Q: What does r2SCAN-L give for ZrCrSi4C6 (Pmm2, orthorhombic) (-2% strain applied along the [001] axis)?
A: The N(E) within ~0.4 eV of EF is 0.181 states/eV per atom, the spin polarization ratio near the Fermi energy is 37.30 % and the largest on-site spin moment is 1.894 Bohr magnetons.